DFT results

1. gaseous TiMeF3, name: trifluoro(methyl)titanium: binary-encounter-Bethe (BEB) theory on Hartree-Fock orbitals with an ωB97M-V threshold (remark: not checked against measurements; Hartree-Fock's electronic state may differ from DFT's) peak electron-impact TICS 8.20 Å², electron energy at the peak of the ionisation cross section 106 eV
2. a-In2O3, O atom (neighbours In at 2.07 Å (which has 5 O), In at 2.08 Å (6 O), In at 2.14 Å (6 O)), non-defective cell, melt-quench realization 2, spectrum broadened by 1 eV, photon energies calibrated using the experimental ZnO peak: r²SCAN with half a core hole (remark: not checked against measurements; a learned potential made the glass) O K-edge σ_abs at peak 1 of 2 0.84 Mb, X-ray absorption cross-section σ at the 2nd of 2 O K-edge peaks 1.22 Mb
3. gaseous FeI2(CO)2, name: dicarbonyldiiodoiron: ωB97M-V//ωB97X-D3(BJ) (remark: not checked against measurements; a ground state's spin is unsure; probably a little low, as the bonds to iodine come out too short) vertical electron affinity 2.38 eV
4. Si(110) surface with all other sites capped by H, band of the antisymmetric C-H stretch of CH3 bonded to Si (2 modes per cell) at the reacting site before the step SiH2CH3* → SiH* + CH4(g) (at two bonded surface atoms (Si-SiH2CH3 and Si-H)), computational cell 1.3 nm² in area: rev-vdW-DF2 intensity-weighted band center in the harmonic approximation 3021 cm⁻¹
5. amorphous SiO2 with 4.1 OH per nm², band of the rock of CH3 bonded to Si (mixed with the antisymmetric Si-C stretch of CH3 bonded to Si; the 3rd highest in wavenumber of 3 such; one mode per cell) at the reacting site after the step O-H* + SiMe3(NMe2) → O-SiMe2(NMe2)* + CH4, 1.5 nm² cell: r²SCAN+rVV10 (remark: not checked against measurements; one small patch, and a learned potential made the glass; noisy force constants; the product may have lower forms) IR intensity per cell with the field normal to the surface 0.2 km/mol
6. amorphous mixed oxide of indium, gallium and zinc in the atomic proportions 1:3:6, O atom (bonded to 1 In, 2 Ga and 1 Zn; 2.99 Å from the defect) at an O vacancy holding one H (charge +1; as H on metal; the missing O was bonded to 1 Ga and 2 Zn; nearest metals Ga at 1.8 Å, Zn at 1.9 Å, Zn at 2.3 Å, Zn at 2.6 Å and Ga at 3.3 Å): LAK on r²SCAN geometries (remark: such values missed their lab check; a learned potential made the glass) ¹⁷O C_Q 3.64 MHz
7. tetragonal (P42/nmc) HfO2 with Y on 12.5% of the cation sites and compensating vacancies on 3.12% of the O sites, stress-free, one quasi-random Hf28Y4O62 cell: r²SCAN+rVV10 (remark: the tetragonal cell is distorted, and is tetragonal only on average) density 9.868 g/cm^3
8. single Pd atom on free-standing monolayer 1H-WSe2 with a V_WSe6 vacancy complex (one W and its six Se neighbours missing): rev-vdW-DF2 on r²SCAN+rVV10 geometries (remark: not checked against measurements; the empty opening is metastable; leaving the opening costs more) through-sheet diffusion barrier from the deepest site 0.10 eV
9. bare ruthenium(0001), reaction CoCp(CO)2 → CoCp(CO)2* (between the inhibitors; CoCp(CO)2 = dicarbonyl(cyclopentadienyl)cobalt) at a full inhibitor layer of (dimethylamino)trimethylsilane (bound by SiMe3(NMe2) → SiC5H14N* + ½ H2; 1.9 per nm²), supercell area 1.57 nm², p_gas = 10 Pa: transition-state theory on rev-vdW-DF2//r²SCAN+rVV10 (remark: not checked against measurements; from a constrained structure, not a true saddle; the inhibitors move aside, over an unknown barrier; the top may be a constrained point on the way into the layer; with estimated vibrations) log10 of the rate constant from the adsorbed state in s⁻¹ at 250 °C 2.5
10. the gas-phase dissociative electron attachment e⁻ + Se(SiMe3)2 → Se(SiMe3)⁻ + SiMe3: ωB97M-V//ωB97X-D3(BJ) (remark: not checked against measurements) thermochemical threshold at 0 K 1.20 eV
11. HfO2, polar orthorhombic Pca21 structure, O sublattice 1.56% vacant with no charge compensation, Hf32O63 periodic cell, no epitaxial constraint, relaxed lattice: r²SCAN+rVV10 effective coordination number of Hf 6.7, average bond length of Hf 2.130 Å, effective coordination number of O 3.4, average bond length of O 2.129 Å
12. bare molybdenum(110), reaction Mo(CO)6 → Mo(CO)5* + CO* at a full inhibitor layer of trimethylamine (bound by NMe3 → C3H8N* + ½ H2; 3.3 per nm²), less one molecule per cell,, 1.54 nm² of surface per supercell: rev-vdW-DF2//r²SCAN+rVV10 (remark: not checked against measurements; from a constrained structure, not a true saddle; the inhibitors move aside, over an unknown barrier) transition-state energy relative to the separated reactants -4.15 eV, change in transition-state energy on inhibition, inhibited minus uninhibited, most favourable site on each surface 0.48 eV
13. amorphous TiO2 with 4.1 OH per nm², reaction SiMe3(NMe2) → SiMe3* + NMe2* (SiMe3(NMe2) = (dimethylamino)trimethylsilane), 1.46 nm² cell, gas at 10 Pa: transition-state theory on ωB97M-V//r²SCAN+rVV10 (remark: r2SCAN+rVV10 missed its lab check on sticking probabilities; one patch of a glass that a learned potential made; with estimated vibrations) log10 of the rate constant from the adsorbed state in s⁻¹ at 250 °C 2.6
14. gaseous PHBr, name: bromohydridophosphorus: ωB97M-V//ωB97X-D3(BJ) contribution of phosphorus 3p atomic orbitals to the molecular orbital holding the excess electron in the relaxed anion 90 %, contribution of bromine 4p atomic orbitals to the molecular orbital holding the excess electron in the relaxed anion 9 %, rms radius of the added electron's orbital at the anion equilibrium geometry 1.8 Å
15. single gas-phase pair of neutral Li and V atoms, lowest electronic state found, relative to the separated-atom limit: scalar-relativistic LDA (remark: not checked against measurements) interaction potential at an internuclear distance of 0.7 Å 66.83 eV, interaction potential at an internuclear distance of 0.8 Å 41.28 eV, interaction potential at an internuclear distance of 0.9 Å 25.28 eV, interaction potential at an internuclear distance of 1 Å 15.53 eV, interaction potential at an internuclear distance of 1.1 Å 9.778 eV, interaction potential at an internuclear distance of 1.2 Å 6.463 eV
16. antipolar orthorhombic Pbca Hf0.75Zr0.25O2 with 1.56% uncompensated O vacancies on the O sites, fully relaxed, single Hf24Zr8O63 SQS: r²SCAN+rVV10 effective coordination number of Hf 6.8, average bond length of Hf 2.134 Å, effective coordination number of Zr 6.5, average bond length of Zr 2.143 Å, effective coordination number of O 3.4, average bond length of O 2.134 Å
17. gas-phase reaction Al(EtCp)I2 → Al(CH3)I2 + cyclo[C(CH2)CHCHCHCH]: PBE0-D3(BJ) (remark: not checked against measurements) Δ_rH(298 K) 175.4 kJ mol⁻¹, reaction entropy at 298 K and 1 bar 194 J/(mol K)
18. Mo(NH)Br4* → Mo(NH)Br3* + Br* on the Mo/N-terminated β-Mo2N(001) surface: rev-vdW-DF2 (remark: this method missed its lab check) activation energy (E_a) relative to the adsorbed reactant state 0.29 eV
19. reaction SnCl(OH)(g) + e⁻ → SnCl⁺(g) + OH⁻(g) + e⁻: r²SCAN-D4//ωB97X-D3(BJ) (remark: not checked against measurements) thermochemical threshold at 0 K 9.58 eV
20. free-standing (110) slab of tetragonal (P42/nmc) HfO2 with 4 cation layers, 2 O removed from each face of the 26 Å² slab cell with 2 F added for each one, indexed using cell edges of 3.6, 3.6 and 5.2 Å: PBEsol on r²SCAN+rVV10 geometries (remark: not checked against measurements; the film left that phase as it relaxed, and what it became depends on the search) surface excess energy per unit area, averaged over the top and bottom surfaces and referenced to the crystal and free HF and H2O at 0 K -1.520 J m⁻², E_rel w.r.t. bulk monoclinic P21/c, HF(g) and H2O(g) at 0 K -481.9 meV per cation, abs. face-to-face vacuum-level offset 0.00 eV
21. (111) face of bare copper, ordered monolayer of the phosphonic acid C12H24F3O3P (R-PO(OH)2 → RPO3H* + ½ H2, R = 12,12,12-trifluorododecyl), molecular coverage 4.55 nm⁻², 1 per periodic cell: r²SCAN+rVV10 on rev-vdW-DF2 geometries (remark: not checked against measurements) reaction energy per molecule relative to the uncoated surface and gas-phase molecules (negative = favorable) -2.62 eV, work function of the bare surface 4.96 eV
22. the gas-phase dissociative electron attachment e⁻ + AlMe3 → AlMe2 + CH3⁻: B2GP-PLYP-D3(BJ)//ωB97X-D3(BJ) (remark: not checked against measurements) thermochemical threshold at 0 K 3.49 eV
23. one N atom replacing one O atom in amorphous In-Ga-Zn oxide (In:Ga:Zn atomic ratio 1:2:1), at an O site originally bonded to Ga at 1.84 Å, Zn at 1.88 Å, Ga at 1.88 Å: DFT (r2SCAN) (remark: a learned potential made the glass; not checked against measurements, and a related check on crystals missed; the RPA puts such levels lower in energy; one site in one model; may include the glass's own relaxation) charge-state transition level (1+/1−) under the CBM 0.36 eV
24. m-Hf0.5Zr0.5O2 (001) slab in vacuum (P21/c, 6 cation layers), Hf/Zr in alternate layers, double-sided adsorption, 1 NH3 per side, cell area 27 Å²: LDA on r²SCAN+rVV10 geometries (remark: not checked against measurements) γ_surf (mean of both faces, relative to the crystal and free NH3 at 0 K) 0.69 J m⁻², energy above the monoclinic bulk (space group P21/c), with NH3 referenced to the free molecule at 0 K 189.8 meV per cation, parent bulk phase energy with the monoclinic (P21/c) bulk set to zero 0.3 meV per cation, integral adsorption energy per NH3, starting from the uncovered film (negative for exothermic uptake) -2.027 eV